Computed values

## AlMe2(OiPr) adsorbed on bare monoclinic HfO2(001), coverage 0.95 per nm², reacted: split into AlC4H10O (on Hf and O) and CH3 (on Hf), 1 Al-C bond opened
r²SCAN+rVV10 results
remark: not checked against measurements; counts from the monomer, though the vapour can be largely dimers; the surface is metastable, as it has a lower form; other products may be lower
reactive adsorption energy from the gas (negative if exothermic): -4.70 eV

## Al(CH3CH(CH2)CH3)2(hfac) adsorbed on Al/Cu-terminated θ-CuAl2(101), hfac: hexafluoroacetylacetonate
optB88-vdW//rev-vdW-DF2 results
remark: the same calculation in rev-vdW-DF2 missed its lab check; the surface itself rearranges
adsorption energy (negative if bound): -2.16 eV
formation energy (against Al(s), CH4(g), H2O(g), HF(g) and H2(g)): 10.32 eV

## V_O–2H complex near the interface of m-HfO₂(001) on a-SiO₂, 0.2 Å from interface 1 in m-HfO₂
hybrid DFT (HSE06) results
remark: one site in one model; the defect moves or rebonds away from this site; a nearby site is lower; a lower state of another sort isn't counted; includes a wider rearrangement of the stack; not checked against measurements
binding energy (positive if bound) relative to 2 free H atoms (charge +2 before and after): 3.44 eV

## the gas-phase reaction Ru(C2H5)Cp(CO)2 + Si(NH2)4 → Ru(C2H5)(NH2)(CO)2 + Si(NH2)3(cyclo[CHCHCHCHCH]), second reactant: a molecular model of an amino group; surface modeled: silicon nitride
PW6B95-D3(BJ)//ωB97X-D3(BJ) results
remark: not checked against measurements; another of the model's groups binds in the highest saddle, which may lie too low
transition-state enthalpy at 298 K (relative to the separated reactants, singlet path, step 2 of 2): 153.0 kJ/mol

## amorphous In-Ga mixed oxide with a molar In-to-Ga ratio of 1:2, O atom (neighbours Ga at 2.09 Å (which has 5 O), In at 2.15 Å (5 O), In at 2.18 Å (6 O), In at 2.23 Å (6 O); 2.95 Å from the defect) at interstitial H (charge -1; as H on metal; nearest metals In at 1.9 Å, In at 2.0 Å, Ga at 3.2 Å, Ga at 3.2 Å and In at 3.5 Å)
LAK on r²SCAN geometries results
remark: such values missed their lab check; a learned potential made the glass; usually not the lowest form at this charge; includes a lasting rearrangement of the glass
quadrupole coupling C_Q of ¹⁷O: 2.47 MHz
field-gradient asymmetry η: 0.78

## amorphous 3:2:1 indium-gallium-zinc oxide, In atom (bonded to 5 O; 3.56 Å from the defect) at interstitial H (charge -1; as a hydroxyl; nearest metals Ga at 2.4 Å, In at 2.5 Å, In at 2.8 Å, In at 3.0 Å and In at 3.6 Å)
LAK on r²SCAN geometries results
remark: such values missed their lab check, which had only other elements; a learned potential made the glass; it may ionize in a larger cell; metals trap two of the electrons, and in HSE06 such forms are almost never as stable as charge +1
quadrupole coupling C_Q of ¹¹⁵In: -211 MHz

## TaBr₅* dissociation to TaBr₄* + Br* over Si-precovered, Si-terminated TaSi₂(10-12) (11.8 adatoms/nm²), lateral cell area: 1.53 nm²
harmonic transition-state theory on rev-vdW-DF2 results
remark: this method missed its lab check on clean surfaces' barriers; may be too fast, as any rise to the separated fragments isn't counted
log10 of the forward rate constant in s⁻¹ (200 °C): 11.6
log10 of the forward rate constant in s⁻¹ (300 °C): 11.8
log10 of the forward rate constant in s⁻¹ (400 °C): 12.0
log10 of the reaction probability per collision from the gas (300 °C): 0.0

## amorphous In-Ga mixed oxide with a molar In-to-Ga ratio of 1:1, O atom (bonded to 2 In and 2 Ga; 2.79 Å from the defect) at an O vacancy with one H 3.2 Å away (charge -1; as H on metal; the missing O was bonded to 1 In and 2 Ga; the metals nearest to the vacant site are In at 1.7 Å, Ga at 1.7 Å, Ga at 2.2 Å, Ga at 2.6 Å and Ga at 3.5 Å)
DFT (r2SCAN) results
remark: not checked against measurements; a learned potential made the glass; metals trap two of the electrons, and in HSE06 such forms are almost never as stable as charge +1; includes a lasting rearrangement of the glass; without the cell's charged background, about 0.2 eV higher per unit of positive charge; with the core hole its sign may differ
initial-state O 1s binding-energy shift (relative to its element's mean in the defect-free film): -0.04 eV
initial-state O 1s binding-energy shift (relative to the same atom without the defect): 0.12 eV

## gaseous CF3OCF=CF2, name: perfluoro(methyl vinyl ether)
G0W0@ωB97X-D3(BJ)//ωB97X-D3(BJ) results
binding energy of occupied level 1 (counted from the highest, with levels of like energy grouped): 10.7 eV
binding energy of occupied level 2 (counted from the highest, with levels of like energy grouped): 14.2 eV
binding energy of occupied level 3 (counted from the highest, with levels of like energy grouped): 15.6 eV
binding energy of occupied level 4 (counted from the highest, with levels of like energy grouped): 16.1 eV
binding energy of occupied level 5 (counted from the highest, with levels of like energy grouped): 16.7 eV
binding energy of occupied level 6 (counted from the highest, with levels of like energy grouped): 17.2 eV

## N on Si's site near the interface of SiO2 on Si0.75Ge0.25(001) strained to Si, within Si₀.₇₅Ge₀.₂₅, 8.1 Å from interface no. 1
HISS results
remark: one site in one model; the same calculation in HSE06 missed its lab check
transition level above valence band of Si0.75Ge0.25 (+1/0): 0.21 eV
transition level above valence band of Si0.75Ge0.25 (0/-1): 0.89 eV

## amorphous SiO₂ with 1.4 × 10¹⁴ free OH groups/cm², etch step (*O)3Si(OH) + HF(g) → (*O)3SiF + H2O(g) (HF replacing OH), surface Si with pre-reaction bonds to O of 1.62, 1.64, 1.64 and 1.66 Å, of which the 1.62 Å one breaks, lateral cell area 1.45 nm²
transition-state theory on r²SCAN+rVV10 results
remark: this method missed its lab check on barriers; one patch of a glass that a learned potential made; one site of one small amorphous model; other bonds change too; the surface is metastable, as it has a lower form
log10 of the rate constant of crossing the barrier in s⁻¹ (from the adsorbed state, 25 °C): -7.4
log10 of the rate constant of crossing the barrier in s⁻¹ (from the adsorbed state, 250 °C): 0.9
log10 of the rate constant of crossing the barrier in s⁻¹ (from the adsorbed state, 600 °C): 5.3

## otherwise H-passivated Si(001)-2×1 surface, reaction Si4H10(g) → Si2H5* + Si2H5* (dissociative adsorption) at the two atoms of one dimer (bare Si and bare Si), lateral cell area of 2.36 nm²
transition-state theory on rev-vdW-DF2//r²SCAN+rVV10 results
remark: r2SCAN+rVV10 missed its lab check on barriers; a lower path may exist
log10 of the rate of crossing the barrier in s⁻¹ (from the gas at 1 Torr, per free site, 400 °C): 1.1
log10 of the rate of crossing the barrier in s⁻¹ (from the gas at 1 Torr, per free site, 600 °C): 0.9
log10 of the rate of crossing the barrier in s⁻¹ (from the gas at 1 Torr, per free site, 800 °C): 0.9
log10 of the rate of crossing the barrier in s⁻¹ (from the gas at 1 Torr, per free site, 1000 °C): 0.8
log10 of the rate constant of crossing the barrier in s⁻¹ (from the adsorbed state, 400 °C): 9.2
log10 of the rate constant of crossing the barrier in s⁻¹ (from the adsorbed state, 600 °C): 10.1